- substitutional Mg at a lattice site 5.2 Å below the ferromagnetic Ni(100) surface: rev-vdW-DF2 (remark: this method missed its lab check on pure metals) substitution energy of Mg for Ni relative to solid Mg and ferromagnetic bulk Ni -0.19 eV
- Si/Ti-terminated (210) face of TiSi with one tungsten atom substituted at a top-layer silicon site, cell axes ordered b < c < a: BEEF-vdW on rescaled rev-vdW-DF2 geometries (remark: the same calculation in rev-vdW-DF2 missed its lab check on pure metals) ΔE_sub (W from W(s), Si to Si(s)) 3.41 eV, segregation energy E_seg with respect to the same type of site at a depth of 5.0 Å (negative if this site is favoured) 0.16 eV
- Ir(100) with one Ir atom 1.8 Å below the surface replaced by H, H in a side position in the vacancy, including vacancy formation: RPBE on rescaled rev-vdW-DF2 geometries (remark: the same calculation in rev-vdW-DF2 missed its lab check on pure metals; the real surface reconstructs, unlike this one; metastable, as the impurity lies lower away from the site) substitution energy of H for Ir, H from gaseous ½ H2, Ir returned to solid Ir 1.76 eV, segregation energy E_seg with respect to the same type of site at a depth of 3.8 Å (negative if this site is favoured) -0.21 eV
- substitutional Nb at the Si site 5.1 Å below the Si/Ti-terminated Ti5Si3(0001) surface: r2SCAN+rVV10 on rescaled rev-vdW-DF2 geometries (remark: the same calculation in rev-vdW-DF2 missed its lab check on pure metals; the slab may have a lower magnetic state) ΔE_sub (Nb from Nb(s), Si to Si(s)) 3.57 eV
- one Pd atom replacing one Si atom 2.7 Å under the Si-terminated (011) face of IrSi, shortest axis b, longest axis c: r2SCAN+rVV10 on rescaled rev-vdW-DF2 geometries (remark: the same calculation in rev-vdW-DF2 missed its lab check on pure metals) ΔE_sub (Pd from Pd(s), Si to Si(s)) 3.36 eV
- Nb incorporated at one Ru lattice site in the surface plane of RuAl(110) with mixed Al–Ru termination: rev-vdW-DF2 (remark: this method missed its lab check on pure metals) ΔE_sub (Nb from Nb(s), Ru to Ru(s)) -0.04 eV, segregation energy E_seg with respect to the same type of site at a depth of 4.2 Å (negative if this site is favoured) -0.60 eV
- Ga substituting for one Ni atom at a depth of 1.4 Å in Al-terminated NiAl(100): BEEF-vdW on rescaled rev-vdW-DF2 geometries (remark: the same calculation in rev-vdW-DF2 missed its lab check on pure metals; the clean slab may be magnetic; run without spin, though it may be magnetic; metastable, as the impurity lies over 1 eV lower away from the site) Ga-for-Ni substitutional energy with μ(Ga) = E(GaH3, gas) − (3/2)E(H2, gas) and μ(Ni) = E(FM bulk Ni) per atom 0.46 eV
- Ru substituting for one Si atom at a depth of 0.4 Å in Sc-terminated ScSi(010), lattice parameters c < a < b: BEEF-vdW on rescaled rev-vdW-DF2 geometries (remark: the same calculation in rev-vdW-DF2 missed its lab check on pure metals) ΔE_sub (Ru from Ru(s), Si to Si(s)) 1.09 eV
- TiN(100) surface with one Ti atom 4.2 Å below it replaced by Sb: RPBE on rescaled rev-vdW-DF2 geometries (remark: the same calculation in rev-vdW-DF2 missed its lab check on pure metals) substitution energy E_sub with SbH3 gas minus 3/2 H2 as the Sb reservoir and solid Ti as the Ti reservoir 6.80 eV
- Ir_Co defect 2.1 Å beneath the Al/Co-terminated (110) surface of CoAl: rev-vdW-DF2 (remark: this method missed its lab check on pure metals) substitution energy of Ir for Co relative to solid Ir and ferromagnetic bulk Co -0.59 eV, segregation energy E_seg with respect to the same type of site at a depth of 4.1 Å (negative if this site is favoured) -0.02 eV
- gallium in place of an tungsten atom in amorphous W36Si14N50, mean value over the sites sampled: r2SCAN meta-GGA (remark: not checked against measurements; a learned potential made the glass; the glass settled further at some sites) ΔE_sub, reference: bulk Ga, bulk W 0.12 eV
- Si/Ti-terminated (131) surface of C54-type TiSi2 containing one Ir-on-Ti point defect 2.8 Å deep, indexed with a < b < c: RPBE on rescaled rev-vdW-DF2 geometries (remark: the same calculation in rev-vdW-DF2 missed its lab check on pure metals) ΔE_sub (Ir from Ir(s), Ti to Ti(s)) 0.65 eV, segregation energy E_seg with respect to the same type of site at a depth of 4.6 Å (negative if this site is favoured) 0.25 eV
- Rh(110) with one Rh atom 4.0 Å below the surface replaced by Zr: rev-vdW-DF2 (remark: this method missed its lab check on pure metals) ΔE_sub (Zr from Zr(s), Rh to Rh(s)) -2.35 eV, segregation energy E_seg with respect to the same type of site at a depth of 5.2 Å (negative if this site is favoured) -0.15 eV
- Hf on W's site in amorphous W64B20N16, mean over sites: RPBE on r2SCAN geometries (remark: not checked against measurements; a learned potential made the glass) ΔE_sub, reference: bulk Hf, bulk W -0.48 eV
- substitutional Rh at the Co site 3.0 Å below the Co/Si-terminated CoSi(100) surface: RPBE on rescaled rev-vdW-DF2 geometries (remark: the same calculation in rev-vdW-DF2 missed its lab check on pure metals; the clean slab may be magnetic) substitution energy of Rh for Co relative to solid Rh and ferromagnetic bulk Co -0.18 eV
- one Br_N substitutional defect at 0.8 Å depth under the ε-TaN(10-11) surface with N termination, bromine relaxes away from the ideal site: RPBE on rescaled rev-vdW-DF2 geometries (remark: the same calculation in rev-vdW-DF2 missed its lab check on pure metals; metastable, as the impurity lies lower away from the site) E_sub(Br_N), Br from HBr(g) less ½ H2, N to NH3(g) less 3/2 H2 -0.34 eV, segregation energy E_seg with respect to the same type of site at a depth of 4.8 Å (negative if this site is favoured) -7.89 eV
- Zr in place of one Si atom in the top plane of the Mo/Si-terminated tetragonal MoSi2(110) surface: r2SCAN+rVV10 on rescaled rev-vdW-DF2 geometries (remark: the same calculation in rev-vdW-DF2 missed its lab check on pure metals) ΔE_sub (Zr from Zr(s), Si to Si(s)) -0.06 eV, segregation energy E_seg with respect to the same type of site at a depth of 4.5 Å (negative if this site is favoured) -2.05 eV
- palladium in place of an tantalum atom in amorphous Ta50N32O18, mean value over the sites sampled: RPBE on r2SCAN geometries (remark: not checked against measurements; a learned potential made the glass) ΔE_sub, reference: bulk Pd, bulk Ta 0.82 eV
- palladium in place of an nickel atom in amorphous Ni55W45, mean value over the sites sampled: RPBE on r2SCAN geometries (remark: not checked against measurements; a learned potential made the glass) ΔE_sub, reference: bulk Pd, bulk Ni 0.43 eV
- magnesium in place of an niobium atom in amorphous Ni60Nb40, mean value over the sites sampled: PBEsol on r2SCAN geometries (remark: not checked against measurements; a learned potential made the glass; only 2 sites gave a value) ΔE_sub, reference: bulk Mg, bulk Nb 0.41 eV
- Nb-substituted Cu(100) (one host atom replaced in the top layer): RPBE on rescaled rev-vdW-DF2 geometries (remark: the same calculation in rev-vdW-DF2 missed its lab check on pure metals) ΔE_sub (Nb from Nb(s), Cu to Cu(s)) 1.87 eV, segregation energy E_seg with respect to the same type of site at a depth of 5.4 Å (negative if this site is favoured) 0.80 eV
- substitutional Pd at the Al site 2.2 Å below the Al/Ir-terminated IrAl(110) surface: BEEF-vdW on rescaled rev-vdW-DF2 geometries (remark: the same calculation in rev-vdW-DF2 missed its lab check on pure metals) ΔE_sub (Pd from Pd(s), Al to Al(s)) 3.02 eV, segregation energy E_seg with respect to the same type of site at a depth of 4.4 Å (negative if this site is favoured) -0.05 eV
- Ru(10-11) with one Ru atom 0.3 Å below the surface replaced by Zn: RPBE on rescaled rev-vdW-DF2 geometries (remark: the same calculation in rev-vdW-DF2 missed its lab check on pure metals) ΔE_sub (Zn from Zn(s), Ru to Ru(s)) -0.65 eV, segregation energy E_seg with respect to the same type of site at a depth of 4.4 Å (negative if this site is favoured) -1.12 eV
- substitutional I at the Ni site 5.0 Å below the Ni/Si-terminated NiSi(010) surface, shortest axis b, longest axis c: rev-vdW-DF2 (remark: this method missed its lab check on pure metals; metastable, as a structure with a displaced host atom lies lower) formation energy of substitutional I on the Ni site, with μ_I from gas-phase HI − ½ H2 and μ_Ni from ferromagnetic bulk Ni 6.06 eV
- Pd in place of one Al atom 4.3 Å below the Al/Rh-terminated RhAl(110) surface: BEEF-vdW on rescaled rev-vdW-DF2 geometries (remark: the same calculation in rev-vdW-DF2 missed its lab check on pure metals) ΔE_sub (Pd from Pd(s), Al to Al(s)) 2.42 eV
- zinc in place of an nickel atom in amorphous Ni55W45, mean value over the sites sampled: RPBE on r2SCAN geometries (remark: not checked against measurements; a learned potential made the glass) ΔE_sub, reference: bulk Zn, bulk Ni 0.37 eV
- Mo(111) with one Mo atom 2.5 Å below the surface replaced by Rh: BEEF-vdW on rescaled rev-vdW-DF2 geometries (remark: the same calculation in rev-vdW-DF2 missed its lab check on pure metals) ΔE_sub (Rh from Rh(s), Mo to Mo(s)) 0.65 eV, segregation energy E_seg with respect to the same type of site at a depth of 5.2 Å (negative if this site is favoured) 0.01 eV
- vanadium in place of an tungsten atom in amorphous W4N, mean value over the sites sampled: r2SCAN meta-GGA (remark: not checked against measurements; a learned potential made the glass) ΔE_sub, reference: bulk V, bulk W -0.66 eV
- Nb in place of one Si atom 1.9 Å below the Co/Si-terminated CoSi2(110) surface: rev-vdW-DF2 (remark: this method missed its lab check on pure metals) ΔE_sub (Nb from Nb(s), Si to Si(s)) 0.28 eV, segregation energy E_seg with respect to the same type of site at a depth of 3.8 Å (negative if this site is favoured) -0.18 eV
- rhenium in place of an tantalum atom in amorphous Ta4N, mean value over the sites sampled: r2SCAN meta-GGA (remark: not checked against measurements; a learned potential made the glass) ΔE_sub, reference: bulk Re, bulk Ta 0.30 eV
- Sc in place of one Si atom 4.1 Å below the Si-terminated NbSi2(10-12) surface: RPBE on rescaled rev-vdW-DF2 geometries (remark: the same calculation in rev-vdW-DF2 missed its lab check on pure metals) ΔE_sub (Sc from Sc(s), Si to Si(s)) 1.36 eV
- tin in place of an tungsten atom in amorphous Ni55W45, mean value over the sites sampled: RPBE on r2SCAN geometries (remark: not checked against measurements; a learned potential made the glass; only 1 site gave a value) ΔE_sub, reference: bulk Sn, bulk W 0.63 eV